At the r2SCAN+U, with PBEsol+U's ε∞ level, NaDyCu6O8 (Pm-3) shows a top of the phonon spectrum at Γ with the LO–TO correction applied of 577 1/cm.

At the r2SCAN+U+rVV10, with HSE06's ε∞ level, La2CoHfO6 (P21/c, #14) shows a top of the phonon spectrum at Γ with the LO–TO correction applied of 701 1/cm.

At the r²SCAN level, Ca2HfZrO6 (P21/c, #14) shows a top of the phonon spectrum at Γ with the LO–TO correction applied of 783 1/cm.

At the r2SCAN+U+rVV10, with HSE06's ε∞ level, cobalt aluminum oxide spinel shows a top of the phonon spectrum at Γ with the LO–TO correction applied of 837 1/cm.

According to r2SCAN+U, with HSE06's ε∞, Cr2Ti2O7 (P-1, #2) has a top of the phonon spectrum at Γ with the LO–TO correction applied of 873 1/cm.

According to r2SCAN, with HSE06's ε∞, Sr4La2Bi2Mg3NiTa4O24 (P-1, #2) has a top of the phonon spectrum at Γ with the LO–TO correction applied of 802 1/cm.

At the r2SCAN, with PBEsol's ε∞ level, Ca2GdTaO6 double perovskite shows a top of the phonon spectrum at Γ with the LO–TO correction applied of 780 1/cm.

At the r2SCAN+U+rVV10, with HSE06's ε∞ level, CuSeO4 (P-1) shows a top of the phonon spectrum at Γ with the LO–TO correction applied of 945 1/cm.